Calculations on the etch step *ReO + *O → ReO2(g) (the Re is an adatom, and takes O from the terrace) on (0001) surface of rhenium carrying 3.8 O per nm² on the terrace (1.05 nm² cell) with transition-state theory on RPBE//r2SCAN+rVV10 (remark: not checked against measurements; the products lie above the transition state) yield a log10 of the rate constant of crossing the barrier in s⁻¹ (25 °C) of 2.2, a log10 of the rate constant of crossing the barrier in s⁻¹ (250 °C) of 6.5 and a log10 of the rate constant of crossing the barrier in s⁻¹ (600 °C) of 8.8.